- stillwellite-type SrBAsO$_{5}$, conduction electrons: r2SCAN+SOC thermopower at 600 K for a doping level of 1e+18 cm⁻³ -502 μV K⁻¹, thermopower at 600 K for a doping level of 1e+19 cm⁻³ -306 μV K⁻¹, thermopower at 600 K for a doping level of 1e+20 cm⁻³ -131 μV K⁻¹